When (benzene)(1,3-cyclohexadiene)ruthenium adsorbed on a full inhibitor layer of aniline (bound by aniline → C6H6N* + ½ H2; 1.9 per nm²), less one molecule per cell, on clean Ru(0001) (1.57 nm² cell) is calculated with rev-vdW-DF2//r2SCAN+rVV10 (remark: not checked against measurements), the molecular adsorption energy, E(surface + molecule) − E(surface) − E(molecule) is -2.40 eV.
When tetrakis(dimethylamido)hafnium adsorbed on a full inhibitor layer of hexafluoroacetylacetone (enol) (bound by Hhfac → C5HO2F6* + ½ H2; 2.0 per nm²), less one molecule per cell, on clean W(110) (1.48 nm² cell) is calculated with rev-vdW-DF2//r2SCAN+rVV10 (remark: not checked against measurements), the molecular adsorption energy, E(surface + molecule) − E(surface) − E(molecule) is -1.17 eV.
We ran rev-vdW-DF2//r2SCAN+rVV10 on (cyclopentadienyl)tris(dimethylamido)hafnium adsorbed on a full inhibitor layer of 1,3-dimethylimidazol-2-ylidene (bound by IMe + H* → C5H9N2*; 0.7 per nm²) on a-SiO$_{2}$ with an OH site density of 4.1 sites/nm² (1.45 nm² cell) (remark: not checked against measurements; one patch of a glass that a learned potential made; the slab has a lower form) and found that its molecular adsorption energy, E(surface + molecule) − E(surface) − E(molecule) is -0.54 eV.
When RuO4 adsorbed on a full inhibitor layer of 1-hexyne (bound by BuCCH → C6H9* + ½ H2; 6.1 per nm²) on clean Cu(111) (1.48 nm² cell) is calculated with rev-vdW-DF2//r2SCAN+rVV10 (remark: not checked against measurements; it binds more strongly between the inhibitors; the adsorbed precursor is ionized, so this holds only at about one per cell), the molecular adsorption energy, E(surface + molecule) − E(surface) − E(molecule) is -0.94 eV.
When H2 adsorbed on a full inhibitor layer of 1,2,4-triazole (bound by triazole + NH2* → C2H2N3* + NH3; 3.4 per nm²) on amorphous Si3N4 with 4.3 NH2 and 4.3 NH per nm² (1.16 nm² cell) is calculated with rev-vdW-DF2//r2SCAN+rVV10 (remark: r2SCAN+rVV10 missed its lab check on layers' densities and losses; one patch of a glass that a learned potential made; the slab has a lower form), the molecular adsorption energy, E(surface + molecule) − E(surface) − E(molecule) is -0.10 eV.
When MoCl5 adsorbed on a full inhibitor layer of HCOOH (bound by HCOOH + OH* → CHO2* + H2O; 4.5 per nm²) on a-Al$_{2}$O$_{3}$ with an OH site density of 7.2 sites/nm² (1.11 nm² cell) is calculated with HSE06-D3(BJ)//r2SCAN+rVV10 (remark: not checked against measurements; one patch of a glass that a learned potential made; the slab has a lower form), the molecular adsorption energy, E(surface + molecule) − E(surface) − E(molecule) is -1.48 eV.
We ran r2SCAN+rVV10 on WF6 adsorbed on a full inhibitor layer of butanethiol (bound by BuSH → C4H9S* + ½ H2; 5.6 per nm²), less one molecule per cell, on TiN(100) (clean surface) (1.78 nm² cell) (remark: not checked against measurements; it binds more strongly between the inhibitors; the reference layer relaxed to a lower form) and found that its molecular adsorption energy, E(surface + molecule) − E(surface) − E(molecule) is -0.61 eV.